Simulation summary

formula & space group & case & method & remark & result \\
\hline
indium gallium zinc oxide & P2/m, monoclinic & Mg substitutional on Zn, Ga and Zn ordered in rows, charge 0, atom: O with 2 Ga at 1.87 to 2.16 Å, 1 Mg at 1.97 Å and 1 Zn at 1.98 Å, 2.0 Å from the defect & HSE06 ΔSCF on r2SCAN geometries & such values missed their lab check & O 1s XPS chemical shift vs. the equivalent site in the defect-free crystal -0.11 eV; O 1s core-level shift with respect to the site-averaged pristine bulk value -0.05 eV \\
HfO2 on Al2O3 (both amorphous) & - & O atom (bonded to 3 Hf at 2.05 to 2.19 Å; 5.0 Å from the defect's centre; 4.3 Å into the amorphous HfO2 from the interface) at an O vacancy (charge +2; 1.7 Å into the amorphous HfO2 from the interface) in a stack & HSE06 ΔSCF & atoms' shifts narrowly missed their lab check; one small model of the interface; includes a wider rearrangement of the stack & O 1s core-electron binding energy shift (ΔCEBE), zeroed at the interior average of the amorphous HfO2 film without the defect 0.79 eV \\
alpha-quartz SiO2 & P3221 & As on Si's site next to a vacancy of Si, charge -3, atom: O with 1 As at 1.61 Å, 1.6 Å from the defect & r2SCAN ΔSCF & such values missed their lab check; an unsure alignment & O 1s core-electron binding energy shift (ΔCEBE) relative to the pristine lattice -3.72 eV; O 1s BE shift due to initial-state effects, relative to the perfect lattice -2.68 eV \\
amorphous indium gallium zinc oxide with an atomic ratio of In:Ga:Zn = 3:1:2 & - & O atom (neighbours In at 2.16 Å (which has 5 O), In at 2.16 Å (5 O), Ga at 2.17 Å (5 O), In at 2.24 Å (6 O)), melt-quench model no. 4, without defects & LAK ΔSCF on r2SCAN geometries & not checked against measurements; a learned potential made the glass & ΔE_B(O 1s) with respect to the pristine-film O average -0.53 eV \\